BLYP+U+SOC gives AlNdSi$_{2}$ (P$\bar{3}$m1, trigonal) a density of electronic states g(E) within roughly 0.2 eV on either side of the Fermi level of 0.314 states/eV per atom, a maximum atom-resolved spin moment of 2.843 μ_B and a magnitude of the largest atomic orbital magnetic moment of 1.204 μ_B. r²SCAN+D3(BJ) gives bismuth monoiodide (BiI) (F$\bar{4}$3m, cubic) a density of electronic states g(E) within roughly 0.2 eV on either side of the Fermi level of 1.246 states/eV per atom, an average Fermi velocity of 3.661 10⁵ m/s and a total-energy difference E − E_C2/m of 1043 meV/atom. v2-sregTM gives Ru$_{8}$Si (I4/mmm, tetragonal) (+2.4% axial strain in the [110] direction) a density of electronic states g(E) within roughly 0.2 eV on either side of the Fermi level of 0.950 states/eV per atom. HISS predicts that CdHg$_{2}$Te$_{3}$ (P$\bar{3}$m1, trigonal) has a density of electronic states g(E) within roughly 0.2 eV on either side of the Fermi level of 0.417 states/eV per atom. HSE06 gives NbPd$_{2}$ (Immm, orthorhombic) (+3% axial strain in the [100] direction) a density of electronic states g(E) within roughly 0.2 eV on either side of the Fermi level of 0.480 states/eV per atom, an average Fermi velocity of 6.265 10⁵ m/s, a total energy per atom referenced to zero strain of 4.931 meV/atom and a longitudinal stress in uniaxial tension (+) or compression (−) of 3.430 GPa. LDA predicts that O$_{4}$Pb$_{2}$Ta (I4/mmm, tetragonal) has a density of electronic states g(E) within roughly 0.2 eV on either side of the Fermi level of 0.358 states/eV per atom. WC predicts that PtPd2Au (P4/mmm) (+2% biaxial strain in the (001) plane) has a density of electronic states g(E) within roughly 0.2 eV on either side of the Fermi level of 1.504 states/eV per atom and an average Fermi velocity of 2.639 10⁵ m/s. LAK gives Ta2B (I4/mcm) a density of electronic states g(E) within roughly 0.2 eV on either side of the Fermi level of 0.412 states/eV per atom. PBEsol gives CoHfMnPt (Pmmm, orthorhombic) (+1% (001) biaxial strain, out-of-plane dimension fixed) a density of electronic states g(E) within roughly 0.2 eV on either side of the Fermi level of 0.612 states/eV per atom, an average Fermi velocity of 3.589 10⁵ m/s, a spin polarisation of the electronic states near the Fermi level of -68.92 %, a maximum atom-resolved spin moment of 3.186 μ_B, a total energy per atom referenced to zero strain of 3.798 meV/atom and an average in-plane stress (σ$_{xx}$ + σ$_{yy}$)/2 (tensile > 0) of 4.185 GPa. OFR2 gives CoFe3PdNi3 (Imm2) a density of electronic states g(E) within roughly 0.2 eV on either side of the Fermi level of 0.553 states/eV per atom, a spin polarisation of the electronic states near the Fermi level of -54.09 % and a maximum atom-resolved spin moment of 2.866 μ_B. r2SCAN predicts that potarite (PdHg) (P4/mmm) has a density of electronic states g(E) within roughly 0.2 eV on either side of the Fermi level of 0.259 states/eV per atom and an average Fermi velocity of 10.34 10⁵ m/s. LDA gives Au$_{4}$Ba$_{2}$GaZn$_{3}$ (P$\bar{4}$m2, tetragonal) a density of electronic states g(E) within roughly 0.2 eV on either side of the Fermi level of 0.425 states/eV per atom.